Calculated properties

## K2NiF4-type HfSr₂O₄
hybrid DFT (HSE06) results
B (HSE06): 132 GPa
HSE06 shear modulus G: 77 GPa
modulus of elasticity (HSE06): 193 GPa

## Mg2ZnO3 (P-3m1)
hybrid DFT (HSE06) results
B (HSE06): 174 GPa
HSE06 shear modulus G: 105 GPa
modulus of elasticity (HSE06): 262 GPa

## MoB₂P₄ (P6₃mc, No. 186)
hybrid DFT (HSE06) results
B (HSE06): 170 GPa
HSE06 shear modulus G: 136 GPa
modulus of elasticity (HSE06): 323 GPa

## Be₂ZnO₃ (Cmc2₁, No. 36)
hybrid DFT (HSE06) results
B (HSE06): 196 GPa
HSE06 shear modulus G: 111 GPa
modulus of elasticity (HSE06): 281 GPa